First-principles data

BEEF-vdW against the same mixture run on C3N2Ta3Ti2 in I4/mmm, compare: mixture finished: ΔE vs. competing-phase mixture (BEEF-vdW) = 34 meV atom⁻¹